Computed values

Task: estimate the r2SCAN+rVV10 result for the reaction SiCl2(g) + H* → SiHCl2* (insertion in a surface bond) at a surface Ge atom on H-covered Ge(111) (1.25 nm² cell) (remark: not checked against measurements).
Answer: reactant adsorption energy (negative if bound) -0.52 eV and overall reaction energy, from the separated reactants to the product -2.11 eV

Task: estimate the r2SCAN+rVV10 result for the reaction O-BH2* + H2O → O-BH(OH)* + H2 (co-reactant's ligand exchange; following O-H* + BH3 → O-BH2* + H2; the grafted B is bonded to one O of the surface) on α-cristobalite SiO2(101) with 4.9 single silanols per nm² (1.63 nm² cell) (remark: not checked against measurements).
Answer: E_ads before reaction (negative = bound) -0.94 eV, reaction energy with reactants and products at infinite separation -1.40 eV, net energy change from isolated reactants to isolated products at the most favorable site examined -1.58 eV, energy change on going from infinitely separated reactants to surface-bound products, before any desorb -1.45 eV and desorption energy E_des of the gaseous product 0.06 eV

Q: What does HSE06-D3(BJ)//r2SCAN+rVV10 give for the etch step (*Si)(*SiH)2Si• + Cl2(g) → (*Si)(*SiH)2SiCl + Cl(g) (the dangling bond taking Cl from Cl2) on slab of Si(110) whose top-layer atoms are each capped with one H (1.25 nm² cell) (remark: not checked against measurements; without the halogen atom's spin-orbit coupling)?
A: The E_ads of the reactant (negative if bound) is -0.26 eV.

Task: estimate the rev-vdW-DF2//r2SCAN+rVV10 result for the reaction SiH4(g) → SiH3* + H* (dissociative adsorption; SiH3 goes to the Al atom and H to the N atom) at two top atoms that face each other across a trough (bare Al and bare N) on clean AlN(10-10) surface (1.23 nm² cell) (remark: not checked against measurements).
Answer: reactant adsorption energy (negative if bound) -0.48 eV and overall reaction energy, from the separated reactants to the product -1.46 eV

Task: estimate the rev-vdW-DF2//r2SCAN+rVV10 result for the etch step (*N)2(*NH)SiH + HF(g) → (*N)2(*NH)SiF + H2(g) (HF replacing H) on (0001) face of β-Si3N4 carrying 6.0 Si–H and 6.0 NH per nm² (1.50 nm² cell) (remark: not checked against measurements).
Answer: E_ads of the reactant (negative if bound) -0.48 eV, ΔE_rxn with reactants and products at infinite separation -1.49 eV, final-state energy relative to the separated reactants (products still adsorbed) -1.56 eV and desorption energy of the gas-phase product 0.07 eV

Q: What does rev-vdW-DF2//r2SCAN+rVV10 give for the reaction O-AlH2(NEtMe2)* + H2O → O-AlH(OH)(NEtMe2)* + H2 (co-reactant's ligand exchange; following O-H* + AlH3(NEtMe2) → O-AlH2(NEtMe2)* + H2; the grafted Al is bonded to one O and one OH of the surface) on hydroxylated α-Al2O3(0001), with 15.3 bridging OH per nm² (1.37 nm² cell) (remark: not checked against measurements)?
A: The reactant adsorption energy (negative if bound) is -0.62 eV.